Calculations on mercury-site lead (8-fold site) in Li₄MgHg₂Ge (space group R3m) (substitution level 1/8) with r²SCAN yield a density of states within about 0.4 eV of the Fermi energy of 0.209 states/eV per atom.

With PBE+D3(BJ), we obtain for moncheite (platinum ditelluride) a density of states within about 0.4 eV of the Fermi energy of 0.389 states/eV per atom.

With PBEsol, we obtain for a neutral Cu interstitial in Cu (space group Fm-3m) (27-atom cell) a density of states within about 0.4 eV of the Fermi energy of 0.262 states/eV per atom.

With PBEsol, we obtain for Na substituting for La in LaCu2 (space group P6/mmm) (1 in 12) a density of states within about 0.4 eV of the Fermi energy of 0.630 states/eV per atom.

With PBEsol, we obtain for TiHfCN (space group R3m) a density of states within about 0.4 eV of the Fermi energy of 0.278 states/eV per atom.

With LAK, we obtain for a neutral beryllium interstitial in Be₂YTaSi₂ (space group P3̄m1) (supercell of 24 atoms) a density of states within about 0.4 eV of the Fermi energy of 0.234 states/eV per atom.

Calculations on Si₂CGe (space group P3m1) with r²SCAN yield a density of states within about 0.4 eV of the Fermi energy of 0.158 states/eV per atom.

With r²SCAN, we obtain for a neutral tellurium monovacancy (site 1 of 4) in diantimony tritelluride (space group Immm) (supercell of 30 atoms) a density of states within about 0.4 eV of the Fermi energy of 0.489 states/eV per atom.